Computed values

Formula  Space group  Case  Theory  Remark  net magnetization [μ_B/atom]
Ca4Pt2FeNiN2  I4/mmm  +1.6% biaxial strain in the (001) plane, other dimensions held  EV93  -  0.19
MnCoGa  I4mm, tetragonal  -  DFT-r2SCAN  -  1.67
FePtNi10  C2/m, monoclinic  -  PBEsol+SOC  -  0.78
NaAlVO4  I-4, tetragonal  -  DFT (LDA)  -  0.14
NbMn4Cd  F-43m, cubic  using the NbMn4In cell parameters  MS-B86bl  doubtful: the run may have ended in a false, metastable or unconverged electronic or spin state  1.11
SrCr2C2  I4/mmm, tetragonal  under biaxial strain of -0.5% in the (001) plane  vdW-DF-cx  -  0.14
MgVO2  C2/m, monoclinic  uniaxial strain ε = -1% along [100]  DFT-PBEsol  -  0.00
ScZrCoZn  P4mm, tetragonal  under +1.5% shear between [001] and [100]  DFT-r2SCAN  -  0.20
Co3CuAl2  P4mm  +3% biaxial strain in the (001) plane  OFR2  -  0.45
MnPtCu2  I4/mmm, tetragonal  uniaxial strain ε = +1.5% along [110]  DFT-r2SCAN  -  1.09
ReFe2Ni  P4/mmm, tetragonal  under 2.5 GPa  SOGGA  doubtful: it relaxed to a cell whose proportions differ from the given one's by over 8%  0.27
GdGeO  C2/m, monoclinic  using the GdSiO cell parameters  DFT-r2SCAN  -  0.00
MnLi5  Cmmm, orthorhombic  -  DFT-r2SCAN  not the ground state  0.72
AlB2-type chromium diboride  -  biaxially strained by +2.25% in the (11-20) plane, cell otherwise fixed  vdW-DF2  -  0.59
NaLi2MoF6  R-3  -1.5% uniaxial strain along [0001]  DFT (LDA)  -  0.30
MgMn2Hg2Te5  Imm2  on the lattice of MgCd2Hg2Te5  r2SCAN50  -  1.00